dicobalt hexacarbonyl tert-butylacetylene adsorbed on hydroxylated bixbyite Y2O3(111), with 3.1 bridging OH per nm², coverage 0.52 per nm², intact | r2SCAN+rVV10 | shortest adsorbate–surface O–Y distance: 2.36 Å | shortest adsorbate–surface C–Y distance: 2.90 Å | shortest adsorbate–surface C–O distance: 1.33 Å | d_min(H···O) for O-H···O hydrogen bonds donated by the surface: 2.13 Å | largest change in Co-C bond length on adsorption: 0.170 Å | largest change in C-O bond length on adsorption: 0.100 Å